DFT results

* trigonal Ge3N4 (space group #164): r2SCAN ΔEf -0.08 eV atom⁻¹; vs measured: Ge3N4 (phase not stated): formation enthalpy -61.9 kJ/mol (298 K)
* orthorhombic Mo2Sb3P2 (space group #25): r2SCAN+rVV10 ΔEf -0.37 eV atom⁻¹
* orthorhombic PtAu2CrO6 (platinum gold chromium oxide) (space group #66): r2SCAN+U ΔEf -0.89 eV atom⁻¹
* Th2Tc3Fe (space group C2/m), no spin: r2SCAN ΔEf 0.05 eV atom⁻¹
* Cd3Fe9O16 (space group Pm): r2SCAN+U ΔEf -1.59 eV atom⁻¹
* triclinic RuCu3Si3 (ruthenium copper silicide) (space group #1): r2SCAN ΔEf -0.21 eV atom⁻¹
* tetragonal Ag2SiO5 (space group #123): r2SCAN ΔEf -0.87 eV atom⁻¹
* CaMn3Ge (space group P4/nmm): r2SCAN ΔEf -0.35 eV atom⁻¹
* monoclinic intermetallic VCr3Ni3 (space group #11): r2SCAN ΔEf -0.05 eV atom⁻¹
* orthorhombic LaLuTe3 (lanthanum lutetium telluride) (space group #63): r2SCAN+rVV10 ΔEf -1.73 eV atom⁻¹
* Be(NO3)F (space group R32): r2SCAN+rVV10 ΔEf -1.46 eV atom⁻¹
* orthorhombic Ta2ON2 (space group #63): r2SCAN ΔEf -1.66 eV atom⁻¹
* monoclinic Sr2MoOS3 (space group #7): r2SCAN ΔEf -2.00 eV atom⁻¹
* rutile SnO2: r2SCAN+rVV10 ΔEf -1.95 eV atom⁻¹; vs measured: formation enthalpy -580.7 kJ/mol (tetragonal, 298 K)
* orthorhombic Ga7Ge2 (gallium germanide) (space group #42): r2SCAN ΔEf 0.04 eV atom⁻¹
* Ge2NbO6 (space group C2/m): r2SCAN ΔEf -2.14 eV atom⁻¹
* Ga2B (space group P-3m1): r2SCAN ΔEf 0.27 eV atom⁻¹
* rhombohedral Li5Rh3O8 (lithium rhodium oxide) (space group #166): r2SCAN ΔEf -1.55 eV atom⁻¹
* cubic Li2LaCu3Ru2O12 (space group #201): r2SCAN+U ΔEf -1.52 eV atom⁻¹
* triclinic BiRuO4 (bismuth ruthenium oxide) (space group #1): HSE06 ΔEf -0.99 eV atom⁻¹
* orthorhombic MnSi2B12 (space group #62): r2SCAN ΔEf -0.09 eV atom⁻¹
* triclinic BiGeNbSe6 (space group #2): r2SCAN+rVV10 ΔEf -0.53 eV atom⁻¹
* orthorhombic Ga (space group #63), NSP calculation: r2SCAN ΔEf 0.01 eV atom⁻¹
* hexagonal intermetallic CoNi6Ga (space group #187): r2SCAN ΔEf -0.12 eV atom⁻¹